1. Sc₂HfNiCu₂Al₃ (Amm2), (0 1 0) face, d_slab = 6.0 Å: HISS computed band gap 0.0 eV
2. TiNb3 (Fm-3m), (110) surface, 13.8 Å film: DFT-r2SCAN computed band gap 0.0 eV
3. Sc₂CuAgO₄ (C2/m): DFT (LDA) computed band gap 2.2 eV
4. Y₂Pt (Pnma), (0 0 1) face, d_slab = 4.4 Å: DFT-HSE06 computed band gap 0.0 eV